First-principles data

- tetragonal LaYInGa (#99), (110)-oriented surface, 10.4 Å film: optPBE-vdW (remark: doubtful: it includes the strain energy of another functional's geometry) surface energy 0.96 J/m2